Computed values

At the HSE06 level, Al on Ti's site next to a vacancy of O in anatase TiO2 in I41/amd (in its lowest form at each charge) (remark: not checked against measurements) shows a change in formation energy at a hydrostatic volume change of -1.5% (charge +1, Fermi level at the valence band top) of 73 meV and a change in formation energy at -1% strain under uniaxial stress along [100] in the most favourable orientation (charge +1, Fermi level at the valence band top) of -84 meV.
At the HSE06 level, the nickel-boron pair (Ni<sub>i</sub>–B<sub>Si</sub>) in c-silicon (most stable configuration of each charge state) shows a change in formation energy at a hydrostatic volume change of -1.5% (charge 0) of -114 meV, a change in formation energy at a hydrostatic volume change of +1.5% (charge 0) of 108 meV, a change in formation energy at -2% biaxial strain in the (001) plane in the most favourable orientation (charge 0) of -250 meV, a change in formation energy at +2% biaxial strain in the (001) plane in the most favourable orientation (charge 0) of 127 meV, a change in formation energy at -1% strain under uniaxial stress along [110] in the most favourable orientation (charge 0) of -57 meV and a change in formation energy at +1% strain under uniaxial stress along [110] in the most favourable orientation (charge 0) of 22 meV.
According to HSE06, aluminum at the yttrium position in C-type yttrium oxide (most stable configuration of each charge state) (remark: not checked against measurements) has a change in formation energy at a hydrostatic volume change of -1.5% (charge 0) of -187 meV, a change in formation energy at a hydrostatic volume change of +1.5% (charge 0) of 175 meV, a change in formation energy at -2% biaxial strain in the (001) plane in the most favourable orientation (charge 0) of -301 meV, a change in formation energy at +2% biaxial strain in the (001) plane in the most favourable orientation (charge 0) of 164 meV, a change in formation energy at -1% strain under uniaxial stress along [110] in the most favourable orientation (charge 0) of -68 meV and a change in formation energy at +1% strain under uniaxial stress along [110] in the most favourable orientation (charge 0) of 7 meV.
At the HSE06 level, the hydrogen-nitrogen pair (H<sub>i</sub>–N<sub>O</sub>) in rutile tin dioxide in P4<sub>2</sub>/mnm, No. 136 (most stable configuration of each charge state) (remark: not checked against measurements) shows a change in formation energy at a hydrostatic volume change of -1.5% (charge 0) of 71 meV, a change in formation energy at a hydrostatic volume change of +1.5% (charge 0) of -68 meV, a change in formation energy at -2% biaxial strain in the (001) plane (charge 0) of 143 meV, a change in formation energy at +2% biaxial strain in the (001) plane (charge 0) of -122 meV, a change in formation energy at -1% strain under uniaxial stress along [100] in the most favourable orientation (charge 0) of -11 meV and a change in formation energy at +1% strain under uniaxial stress along [100] in the most favourable orientation (charge 0) of -38 meV.
According to HSE06, a single vacancy in diamond-cubic germanium in Fd-3m, No. 227 (most stable configuration of each charge state) (remark: the spin is unsure) has a change in formation energy at a hydrostatic volume change of -1.5% (charge -1, Fermi level at the valence band top) of -120 meV, a change in formation energy at a hydrostatic volume change of +1.5% (charge -1, Fermi level at the valence band top) of 96 meV, a change in formation energy at +2% biaxial strain in the (001) plane in the most favourable orientation (charge -1, Fermi level at the valence band top) of -62 meV, a change in formation energy at -1% strain under uniaxial stress along [110] in the most favourable orientation (charge -1, Fermi level at the valence band top) of -124 meV and a change in formation energy at +1% strain under uniaxial stress along [110] in the most favourable orientation (charge -1, Fermi level at the valence band top) of -7 meV.
At the HSE06 level, a nitrogen self-interstitial in w-aluminum nitride (most stable configuration of each charge state) (remark: not checked against measurements) shows a change in formation energy at a hydrostatic volume change of -1.5% (charge +1, Fermi level at the valence band top) of 234 meV, a change in formation energy at a hydrostatic volume change of +1.5% (charge +1, Fermi level at the valence band top) of -227 meV, a change in formation energy at -2% biaxial strain in the (001) plane (charge +1, Fermi level at the valence band top) of 288 meV, a change in formation energy at +2% biaxial strain in the (001) plane (charge +1, Fermi level at the valence band top) of -295 meV, a change in formation energy at -1% strain under uniaxial stress along [100] in the most favourable orientation (charge +1, Fermi level at the valence band top) of 2 meV and a change in formation energy at +1% strain under uniaxial stress along [100] in the most favourable orientation (charge +1, Fermi level at the valence band top) of -73 meV.
At the PBEsol level, a substitutional hafnium dopant in fcc iridium (remark: this method missed its lab check) shows a change in formation energy at a hydrostatic volume change of -1.5% of 162 meV, a change in formation energy at a hydrostatic volume change of +1.5% of -160 meV, a change in formation energy at -2% biaxial strain in the (111) plane of 326 meV, a change in formation energy at +2% biaxial strain in the (111) plane of -314 meV, a change in formation energy at -1% strain under uniaxial stress along [100] of 45 meV and a change in formation energy at +1% strain under uniaxial stress along [100] of -48 meV.
According to HSE06, copper at the indium position in c-indium oxide (most stable configuration of each charge state) (remark: the spin is unsure; the supercell may bias an open shell's anisotropy; not checked against measurements) has a change in formation energy at a hydrostatic volume change of -1.5% (charge +1, Fermi level at the valence band top) of -108 meV, a change in formation energy at a hydrostatic volume change of +1.5% (charge +1, Fermi level at the valence band top) of 98 meV, a change in formation energy at -2% biaxial strain in the (001) plane in the most favourable orientation (charge +1, Fermi level at the valence band top) of -217 meV, a change in formation energy at +2% biaxial strain in the (001) plane in the most favourable orientation (charge +1, Fermi level at the valence band top) of 95 meV, a change in formation energy at -1% strain under uniaxial stress along [110] in the most favourable orientation (charge +1, Fermi level at the valence band top) of -33 meV and a change in formation energy at +1% strain under uniaxial stress along [110] in the most favourable orientation (charge +1, Fermi level at the valence band top) of 10 meV.
According to HSE06, the nitrogen-lithium pair (N<sub>O</sub>–Li<sub>Ga</sub>) in β-gallium oxide in C2/m, No. 12 (most stable configuration of each charge state) (remark: not checked against measurements) has a change in formation energy at a hydrostatic volume change of -1.5% (charge +3, Fermi level at the valence band top) of 143 meV, a change in formation energy at a hydrostatic volume change of +1.5% (charge +3, Fermi level at the valence band top) of -158 meV, a change in formation energy at -2% biaxial strain in the (001) plane (charge +3, Fermi level at the valence band top) of 261 meV, a change in formation energy at +2% biaxial strain in the (001) plane (charge +3, Fermi level at the valence band top) of -151 meV, a change in formation energy at -1% strain under uniaxial stress along [100] (charge +3, Fermi level at the valence band top) of 46 meV and a change in formation energy at +1% strain under uniaxial stress along [100] (charge +3, Fermi level at the valence band top) of -51 meV.
According to HSE06, C on O's site next to C on O's site in monoclinic HfO2 in P21/c (in its lowest form at each charge) (remark: not checked against measurements) has a change in formation energy at a hydrostatic volume change of -1.5% (charge 0) of 147 meV, a change in formation energy at a hydrostatic volume change of +1.5% (charge 0) of -161 meV, a change in formation energy at -2% biaxial strain in the (001) plane (charge 0) of 50 meV, a change in formation energy at +2% biaxial strain in the (001) plane (charge 0) of -115 meV, a change in formation energy at -1% strain under uniaxial stress along [100] (charge 0) of -25 meV and a change in formation energy at +1% strain under uniaxial stress along [100] (charge 0) of 22 meV.
According to HSE06, molybdenum at the gallium position in wurtzite gallium nitride in P6<sub>3</sub>mc, No. 186 (most stable configuration of each charge state) (remark: not checked against measurements) has a change in formation energy at a hydrostatic volume change of -1.5% (charge +2, Fermi level at the valence band top) of 99 meV, a change in formation energy at a hydrostatic volume change of +1.5% (charge +2, Fermi level at the valence band top) of -96 meV, a change in formation energy at -2% biaxial strain in the (001) plane (charge +2, Fermi level at the valence band top) of 377 meV, a change in formation energy at +2% biaxial strain in the (001) plane (charge +2, Fermi level at the valence band top) of -101 meV, a change in formation energy at -1% strain under uniaxial stress along [100] in the most favourable orientation (charge +2, Fermi level at the valence band top) of 128 meV and a change in formation energy at +1% strain under uniaxial stress along [100] in the most favourable orientation (charge +2, Fermi level at the valence band top) of 0 meV.
At the HSE06 level, manganese at the silicon position in zinc-blende GeSi in F-43m, No. 216 (atomically ordered alloy, global-minimum geometry for each charge state q) (remark: not checked against measurements) shows a change in formation energy at a hydrostatic volume change of -1.5% (charge 0) of 54 meV, a change in formation energy at a hydrostatic volume change of +1.5% (charge 0) of -56 meV, a change in formation energy at -2% biaxial strain in the (001) plane in the most favourable orientation (charge 0) of -120 meV, a change in formation energy at +2% biaxial strain in the (001) plane in the most favourable orientation (charge 0) of -193 meV, a change in formation energy at -1% strain under uniaxial stress along [110] in the most favourable orientation (charge 0) of -7 meV and a change in formation energy at +1% strain under uniaxial stress along [110] in the most favourable orientation (charge 0) of -84 meV.
At the HSE06 level, Li on C's site in C in Fd-3m (in its lowest form at each charge) (remark: the spin is unsure) shows a change in formation energy at a hydrostatic volume change of -1.5% (charge +1, Fermi level at the valence band top) of 240 meV, a change in formation energy at a hydrostatic volume change of +1.5% (charge +1, Fermi level at the valence band top) of -244 meV, a change in formation energy at -2% biaxial strain in the (001) plane in the most favourable orientation (charge +1, Fermi level at the valence band top) of 630 meV, a change in formation energy at +2% biaxial strain in the (001) plane in the most favourable orientation (charge +1, Fermi level at the valence band top) of -384 meV, a change in formation energy at -1% strain under uniaxial stress along [110] in the most favourable orientation (charge +1, Fermi level at the valence band top) of 114 meV and a change in formation energy at +1% strain under uniaxial stress along [110] in the most favourable orientation (charge +1, Fermi level at the valence band top) of -147 meV.
At the HSE06 level, an oxygen vacancy in sinoite (disilicon dinitride oxide) (most stable configuration of each charge state) (remark: the supercell may bias an open shell's anisotropy; not checked against measurements) shows a change in formation energy at a hydrostatic volume change of -1.5% (charge -1, Fermi level at the valence band top) of -70 meV, a change in formation energy at a hydrostatic volume change of +1.5% (charge -1, Fermi level at the valence band top) of 77 meV, a change in formation energy at -2% biaxial strain in the (001) plane (charge -1, Fermi level at the valence band top) of -288 meV, a change in formation energy at -1% strain under uniaxial stress along [100] (charge -1, Fermi level at the valence band top) of -141 meV and a change in formation energy at +1% strain under uniaxial stress along [100] (charge -1, Fermi level at the valence band top) of 115 meV.
According to HSE06, P on N's site in β-Si3N4 in P63/m (in its lowest form at each charge) (remark: not checked against measurements) has a change in formation energy at a hydrostatic volume change of -1.5% (charge 0) of 264 meV, a change in formation energy at a hydrostatic volume change of +1.5% (charge 0) of -266 meV, a change in formation energy at -2% biaxial strain in the (001) plane (charge 0) of 480 meV, a change in formation energy at +2% biaxial strain in the (001) plane (charge 0) of -500 meV, a change in formation energy at -1% strain under uniaxial stress along [100] in the most favourable orientation (charge 0) of -71 meV and a change in formation energy at +1% strain under uniaxial stress along [100] in the most favourable orientation (charge 0) of -189 meV.
According to HSE06, the hydrogen-zinc pair (H<sub>i</sub>–Zn<sub>Ga</sub>) in IGZO in P2/m, No. 10 (cation-ordered structure, lowest-energy configuration for each charge state) (remark: not checked against measurements) has a change in formation energy at a hydrostatic volume change of -1.5% (charge 0) of 114 meV, a change in formation energy at a hydrostatic volume change of +1.5% (charge 0) of -114 meV, a change in formation energy at -2% biaxial strain in the (001) plane (charge 0) of 15 meV, a change in formation energy at +2% biaxial strain in the (001) plane (charge 0) of 15 meV, a change in formation energy at -1% strain under uniaxial stress along [100] (charge 0) of 4 meV and a change in formation energy at +1% strain under uniaxial stress along [100] (charge 0) of -4 meV.